Computed values

initially bare 4H-SiC(11-20) slab + 3.7 S nm⁻², 1.07 nm² cell | r²SCAN+rVV10 (remark: from a provisional projection) | initial-state average ICOHP of the back bonds to C left unbroken, for surface Si that gains 1 added S neighbours -8.52 eV | average Si-C back-bond ICOHP after surface modification (unbroken bonds, surface Si with 1 added S) -7.17 eV